First-principles data

- V3GeN (Cmcm), r2SCAN structure, axes a < c < b: HSE06 (remark: a lower, magnetic state may exist) specific Sharvin conductance, (111) plane 0.563 ×10¹⁵ S/m²